According to PBE+U, the (001) surface of rutile TiO2 (space group P42/mnm) (5.9 Å film) has an electron affinity of 3.77 eV. As measured, TiO2 (rutile, P42/mnm) has an electron affinity of 3.9 eV (approximate).

According to HSE06@PBE, the ordered AlP0.5As0.5 (11-20) surface (space group R3m) (5.9 Å thick layer) has an electron affinity of 4.91 eV.

At the HSEsol level, the (10-11) surface of corundum-type In2O3 (space group R-3c) (9.2 Å film) shows an electron affinity of 5.67 eV. When In2O3 (Ia-3) is measured, the electron affinity is 4.5 eV.

At the SCAN level, an atomically thin sheet of AuBr (space group P42/ncm) (2-layer) shows an electron affinity of 3.64 eV.

According to RPBE, the (100) surface of InGaN2 (space group Pmn21) (10.0 Å film) has an electron affinity of 4.15 eV.

At the DFT (PBEsol) level, the ordered ZnS0.5Se0.5 (11-20) surface (space group P3m1) (3.9 Å thick layer) shows an electron affinity of 3.20 eV.

At the WC level, the SnHfS4 (110) surface (space group I41/a) (8.8 Å thick layer) shows an electron affinity of 4.98 eV.

According to rSCAN, the zinc blende GaAs (110) surface (space group F-43m) (16.3 Å thick layer) has an electron affinity of 4.19 eV. As measured, it has an electron affinity of 4.07 eV (single crystal, (110) face, photoelectric threshold minus gap).

According to PBE0@PBE, the β-Y2Si2O7 (110) surface (space group C2/m) (5.4 Å thick layer) has an electron affinity of 1.70 eV.

According to rev-vdW-DF2, a sheet of PbGeS3 (space group P21/c) (1 layer) has an electron affinity of 3.96 eV.

At the DFT (r2SCAN) level, the (10-10) surface of HgTe (space group P3221) (17.8 Å film) shows an electron affinity of 4.16 eV. In experiments on HgTe (F-43m), the electron affinity is 5.5 eV.

At the r2SCAN+D3(BJ) level, a sheet of Hf2ZrTiS8 (space group P2/m) (3 layers) shows an electron affinity of 5.65 eV.

At the DFT (PBE) level, the GaIn2As3 (100) surface (space group I-4m2) (8.4 Å thick layer) shows an electron affinity of 3.98 eV.

According to PW91, a sheet of SnCrTe3 has an electron affinity of 4.72 eV.

At the HSE06@PBE level, the (010) surface of GeSi2N4 (space group P21/m) (7.4 Å film) shows an electron affinity of 4.48 eV.

According to HSE06@PBE, the α-Ga2O3 (0001) surface (space group R-3c) (6.7 Å thick layer) has an electron affinity of 3.63 eV. Experiment gives Ga2O3 (C2/m) an electron affinity of 4 eV.

At the DFT (LDA) level, the Sn2CGe (11-20) surface (space group R3m) (3.9 Å thick layer) shows an electron affinity of 4.29 eV.

At the DFT (PBE) level, the tetragonal BaO2 (001) surface (13.8 Å thick layer) shows an electron affinity of 1.95 eV.

According to HSEsol, the (001) surface of MgO (space group Fm-3m) (12.7 Å film) has an electron affinity of 1.44 eV. In the lab, MgO (Fm-3m) shows an electron affinity of 1 eV.

At the DFT (r2SCAN) level, a (010) slab of AlGa2P3 (~12 Å thick ({110} of the parent cubic lattice), outermost P replaced by As) shows an electron affinity of 4.19 eV.

At the DFT (PBEsol) level, the InTe (101) surface (space group I4/mcm) (8.1 Å thick layer) shows an electron affinity of 4.09 eV.

At the DFT (PBE) level, the ordered GeS0.5Te0.5 (010) surface (space group Cm) (4.0 Å thick layer) shows an electron affinity of 3.95 eV.

According to vdW-DF, a sheet of In3AlGa2S3Se3 (remark: doubtful) has an electron affinity of 3.93 eV.

According to PBE0@PBE, the (010) surface of Ge2N2O (space group Cmc21) (8.7 Å film) has an electron affinity of 3.97 eV.

At the PBE+D3(BJ) level, the ordered Mg0.5Zn0.5O (100) surface (space group Pmn21) (5.0 Å thick layer) shows an electron affinity of 3.18 eV.

At the r2SCAN+D3(BJ)-ATM level, the (10-10) surface of 2H-CuGaO2 (space group P63/mmc) (12.7 Å film) shows an electron affinity of 4.02 eV.

According to PBE+D3(BJ), a sheet of InGaSe2 (space group P-3m1) (2 layers) has an electron affinity of 4.41 eV.

According to hybrid DFT (HSE06), the ordered Cd0.5Hg0.5Te (11-20) surface (space group P3m1) (11.5 Å thick layer) has an electron affinity of 4.04 eV.

According to DFT (PBE), the ErLaO3 (11-20) surface (space group P3m1) (3.8 Å thick layer) has an electron affinity of 3.15 eV.

According to DFT (PBEsol), the (110) surface of fluorite CdF2 (space group Fm-3m) (9.5 Å film) has an electron affinity of 4.52 eV. As measured, CdF2 (fluorite, Fm-3m) has an electron affinity of 4 eV (single crystal, photoemission yield).

At the PBE+D3(BJ) level, the (010) surface of Sr3As4 (space group Fdd2) (8.9 Å film) shows an electron affinity of 2.59 eV.

At the DFT (PBEsol) level, the ordered Al0.5Ga0.5N (100) surface (space group Pca21) (13.7 Å thick layer) shows an electron affinity of 3.68 eV.